r2SCAN+rVV10 gives a-Si–Zr–Al–B–O–N (17.3 at.% Si, 9.1 at.% Zr, 7.2 at.% Al, 4.1 at.% B, 47.3 at.% O and 14.9 at.% N) (remark: a learned potential made the glass) a density of 3.323 g/cm³, a Young's modulus of 101.425 GPa, a mean coordination of the cations of 4.405, a mean bond length of 1.822 Å and a formation energy of -2.594 eV/atom.
r2SCAN+rVV10 gives amorphous Ge43Si24Se33 (remark: a learned potential made the glass) a density of 4.32 g/cm³.
a learned potential gives amorphous Si92Ti8 oxide a density of 2.200 g/cm³, a number density of 64.465 atoms/nm³ and a mean coordination of the cations of 4.015.
r2SCAN+rVV10 predicts that amorphous Ga53Sn34Si13 oxide (remark: a learned potential made the glass) has a density of 5.395 g/cm³, a Young's modulus of 113.606 GPa, a mean coordination of the cations of 5.022, a mean bond length of 1.940 Å and a formation energy of -2.012 eV/atom.
r2SCAN+rVV10 gives a-Hf–Al–Ti–O (18.9 at.% Hf, 13.9 at.% Al, 2.9 at.% Ti and 64.3 at.% O) (remark: a learned potential made the glass) a density of 7.095 g/cm³, a Young's modulus of 156.416 GPa, a mean coordination of the cations of 5.767, a mean bond length of 2.004 Å and a formation energy of -3.498 eV/atom.
r2SCAN+rVV10 gives a-In–Hf–Zn–Sn–O (19.2 at.% In, 9.2 at.% Hf, 5.4 at.% Zn, 4.6 at.% Sn and 61.7 at.% O) (remark: a learned potential made the glass) a density of 7.349 g/cm³, a Young's modulus of 104.434 GPa, a mean coordination of the cations of 5.615, a mean bond length of 2.112 Å and a formation energy of -2.270 eV/atom.
r²SCAN predicts that FeMoP metallic glass (atomic ratio Fe:Mo:P = 83:5:12) (remark: a learned potential made the glass) has a density of 7.50 g/cm³.
a learned potential predicts that a-Y–Si–Al–O–N (16.5 at.% Y, 14.6 at.% Si, 7.3 at.% Al, 55.5 at.% O and 6.2 at.% N) has a density of 3.853 g/cm³, a number density of 76.198 atoms/nm³ and a mean coordination of the cations of 5.182.
r²SCAN gives FeCrP metallic glass (atomic ratio Fe:Cr:P = 70:9:21) (remark: a learned potential made the glass) a density of 6.97 g/cm³.
r2SCAN+rVV10 predicts that a-Nb–Ti–O (17.9 at.% Nb, 12.4 at.% Ti and 69.7 at.% O) (remark: a learned potential made the glass) has a density of 4.168 g/cm³, a Young's modulus of 73.416 GPa, a mean coordination of the cations of 5.508, a mean bond length of 1.933 Å and a formation energy of -3.000 eV/atom.
a learned potential predicts that a-GaGeAsSeS (atomic ratio Ga:Ge:As:Se:S = 10:6:27:24.5:32.5) has a density of 3.729 g/cm³, a number density of 36.620 atoms/nm³ and a mean coordination of 2.652.
r2SCAN+rVV10 predicts that a-SnGeSe (atomic ratio Sn:Ge:Se = 5:19:76) (remark: a learned potential made the glass) has a density of 4.269 g/cm³, a Young's modulus of 13.470 GPa, a mean coordination of 2.493, a mean bond length of 2.406 Å and a formation energy of -0.143 eV/atom.
r2SCAN+rVV10 gives a-Zr–Hf–Nb–O (16.1 at.% Zr, 9 at.% Hf, 7.1 at.% Nb and 67.8 at.% O) (remark: a learned potential made the glass) a density of 6.374 g/cm³, a Young's modulus of 122.338 GPa, a mean coordination of the cations of 6.370, a mean bond length of 2.096 Å and a formation energy of -3.478 eV/atom.
r²SCAN predicts that FeCoBC metallic glass (atomic ratio Fe:Co:B:C = 50:31:13:6) (remark: a learned potential made the glass) has a density of 7.74 g/cm³.
a learned potential predicts that amorphous Si20Sb8Te72 has a density of 4.887 g/cm³, a number density of 27.446 atoms/nm³ and a mean coordination of 2.599.
r2SCAN+rVV10 gives a-SbTeSe (atomic ratio Sb:Te:Se = 15:10:75) (remark: a learned potential made the glass) a density of 4.82 g/cm³.
r2SCAN+rVV10 predicts that amorphous Ge17S51Te32 (remark: a learned potential made the glass) has a density of 3.850 g/cm³, a Young's modulus of 17.543 GPa, a mean coordination of 2.387, a mean bond length of 2.380 Å and a formation energy of -0.087 eV/atom.
r²SCAN predicts that CoNbP metallic glass (atomic ratio Co:Nb:P = 74:8:18) (remark: a learned potential made the glass) has a density of 8.24 g/cm³.
r2SCAN+rVV10 gives a-B–Al–Ge–Si–O (11.1 at.% B, 10.7 at.% Al, 10.7 at.% Ge, 4.4 at.% Si and 63 at.% O) (remark: a learned potential made the glass) a density of 2.915 g/cm³, a Young's modulus of 65.313 GPa, a mean coordination of the cations of 3.897, a mean bond length of 1.658 Å and a formation energy of -2.475 eV/atom.
r2SCAN+rVV10 predicts that a-Al–Ti–O (22.6 at.% Al, 14.5 at.% Ti and 62.9 at.% O) (remark: a learned potential made the glass) has a density of 3.57 g/cm³.
r2SCAN+rVV10 gives a-Hf–W–O (17.6 at.% Hf, 11.8 at.% W and 70.6 at.% O) (remark: a learned potential made the glass; the cells have voids) a density of 7.27 g/cm³.
r2SCAN+rVV10 gives a-Al–Si–Hf–O (21.4 at.% Al, 11.1 at.% Si, 4.4 at.% Hf and 63.1 at.% O) (remark: a learned potential made the glass) a density of 3.728 g/cm³, a Young's modulus of 123.131 GPa, a mean coordination of the cations of 4.571, a mean bond length of 1.812 Å and a formation energy of -3.177 eV/atom.
r2SCAN+rVV10 predicts that a-GeS (atomic ratio Ge:S = 15:85) (remark: a learned potential made the glass) has a density of 2.32 g/cm³.
a learned potential gives a-Si–Al–Ti–O (22.8 at.% Si, 10.2 at.% Al, 2.1 at.% Ti and 65 at.% O) a density of 2.354 g/cm³, a number density of 69.042 atoms/nm³ and a mean coordination of the cations of 4.095.